DFT results

With DFT-HSE06, we obtain for a neutral gallium-on-indium antisite defect (Ga(In)) (site 2 of 2) in As3GaIn2 [P3m1] (simulation box of 24 atoms) a theoretical largest energy gap near the Fermi level of 0.410 eV and a theoretical HOMO-LUMO energy gap ΔEHL of 0.410 eV.
Calculations on N substituting for O (site 4 of 4) in Mg3ZnO4 [Pmm2] (1 in 16) with SevenNet-l3i5 (machine-learned potential) yield a substitutional energy of 4.95 eV.
With DFT-PBE, we obtain for the (11-20) surface of NbVC [P3m1] (4.5 Å film) a density of electronic states g(E) within roughly 0.2 eV on either side of the Fermi level of 0.931 states/eV per atom.
With WC, we obtain for a nanosheet of S7TeW4 [Cm] (1 layer thick) (remark: doubtful) an electron affinity (EA) of 4.03 eV.